Computed values

r²SCAN+rVV10 predicts that Pb2SnTiO6 (P4/mmm) has a harmonic average of the effective mass of holes over crystal directions of 0.499 m₀.
r2SCAN gives HfZrNbN3 (P3m1) (+2.4% biaxial strain in the (0001) plane) a density of states within about 0.2 eV of the Fermi energy of 0.328 states/eV per atom, a strain energy of 17.56 meV per atom and an average in-plane stress (tensile positive) of 10.11 GPa.
PET-OMat-S (machine-learned potential) predicts that AlBN₂ (R3m) (+2% biaxial strain in the (0001) plane, other dimensions held) has a lowest zone-center optical phonon frequency (negative if imaginary) of 306.2 cm⁻¹.
PBE+U gives Na₃PdNiO₄ (Cmcm) a magnetic moment per atom of 0.11 μB per atom.